compound  symmetry  system  theory  remark  result
Al4BSb5  Imm2  -  DFT (r2SCAN)  -  a-axis lattice constant 4.217 Å; length of lattice vector b 21.26 Å; c-axis length 6.023 Å; crystallographic density Dx 4.474 g/cc; mean nearest-neighbor separation 2.524 Å
Ti4SSe7  P3m1  -  rVV10  -  E_form -1.13 eV/atom
SnCdTe2  P3m1  -  r2SCAN+rVV10  -  computed VBM–CBM gap 0.28 eV
Ni2SnIn  P4/mmm  -  SCAN  -  E_form -0.03 eV/atom
SrGeTa2O8  C2/m  on the lattice of SrGeV2O8  DFT (PBEsol)  -  frequency of the lowest Γ-point optical mode (negative values denote imaginary frequencies) 16.21 cm-1; ⟨ε∞⟩ 3.664; directionally averaged long-wavelength refractive index 1.914
ordered Mg0.6Zn0.4S  R-3m  -  hybrid DFT (HSE06)  -  crystallographic density Dx 3.541 g/cc; mean nearest-neighbor separation 2.565 Å; a-axis lattice constant 3.644 Å; c-axis length 44.53 Å; average distance from the S site to its 6 nearest neighbors 2.575 Å
KAuC2  P42/mmc  -  PET-OMat-S (machine-learned potential)  -  V/N 26.4 Å^3/atom
Ga8TeSe7  P3m1  +0.75% uniaxial strain along [11-20]  rVV10  doubtful: the gap is so narrow that the bands may be crossed or inverted  computed lowest direct band-gap energy E_dir 0.122 eV
beryllium dihydride  I-42d  -2.4% [100] uniaxial strain  BEEF-vdW  -  strain energy per atom 1.025 meV atom⁻¹; uniaxial normal stress (compression negative) -1.238 GPa
Ti3Ru  Immm  -  SCAN+rVV10  -  V/N 15.5 Å^3/atom
magnesium hafnate  R3c  -  G0W0+BSE  -  lowest direct exciton binding energy 0.807 eV; energy of the lowest optically active exciton 6.620 eV; n_BSE(589 nm) 2.012
ordered Al0.5Ga0.5N  P-4m2  3/3 superlattice  DFT (PBEsol)  -  mean phonon thermal conductivity κph at a temperature of 300 K 93.50 W/m-K; κL (⊥ c, 300 K) 115.4 W/m-K; κL along the c axis at room temperature 49.73 W/m-K; directionally averaged lattice thermal conductivity at room temperature without isotope scattering 101.5 W/m-K
Li4CuAsBrCl  Imm2  -  DD-PBE0  -  computed lowest direct band-gap energy E_dir 2.615 eV
VTiSiGe3  C2  -  PET-OMAD-S (machine-learned potential)  -  frequency of the lowest Γ-point optical mode (negative values denote imaginary frequencies) 121.7 cm-1
ordered SrBr0.75Cl1.25  Pm  shear strain of +5.4% between the [100] and [010] directions  DFT (r2SCAN)  -  frequency of the lowest Γ-point optical mode (negative values denote imaginary frequencies) 30.51 cm-1; ⟨ε∞⟩ 2.761; directionally averaged long-wavelength refractive index 1.662
AgAuCuVTe4  P222  -  DFT (r2SCAN)  -  V/N 29.5 Å^3/atom
silver zinc phosphate  I-4  under biaxial strain of +1.6% in the (001) plane, other dimensions fixed  PBEsol+U  without LO-TO splitting  ω_max(Γ) 978 cm-1
gamma''-NbNi3  I4/mmm  -  hybrid DFT (HSE06)  -  density of states N(E) averaged over approximately EF ± 0.2 eV 0.280 states/eV per atom; Fermi-surface average of vF 5.938 10⁵ m/s
dititanium monoxide  Cmcm  -  hybrid DFT (HSE06)  -  computed VBM–CBM gap 0.00 eV
C40 vanadium disilicide  P6222  (11-20) in-plane biaxial strain of +2%  hybrid DFT (HSE06)  -  frequency of the lowest Γ-point optical mode (negative values denote imaginary frequencies) 167.4 cm-1
BaInP  P3m1  -  PET-OMAD-S (machine-learned potential)  -  frequency of the lowest Γ-point optical mode (negative values denote imaginary frequencies) 92.33 cm-1
ordered In0.5Al0.5GaSe3  Cm  -  hybrid DFT (HSE06)  -  computed VBM–CBM gap 1.41 eV
BaAuCu  P-6m2  -  BLYP  -  density of states N(E) averaged over approximately EF ± 0.2 eV 0.372 states/eV per atom; Fermi-surface average of vF 6.073 10⁵ m/s; Hill shear modulus 20.12 GPa; VRH Young's modulus 53.23 GPa; second-order elastic constant C11 83.00 GPa; second-order elastic constant C12 47.27 GPa
Zr3S5Se  Cm  -  PET-MAD-S 1.6+D3(BJ) (machine-learned potential)  -  E_form -1.84 eV/atom